First-principles data

With RPBE, we obtain for intergranular diffusion of Ge along the Σ5 (310)[001] symmetrical tilt boundary in fcc Cu (remark: the same calculation in r2SCAN missed its lab check) an energy of the substitutional Ge above the most stable state of Ge there of 0.00 eV, an energy of the pair of substitutional Ge and a vacancy on Cu sites above the most stable state of Ge there of 0.47 eV and an energy of the Ge interstitial or interstitialcy above the most stable state of Ge there of 0.29 eV.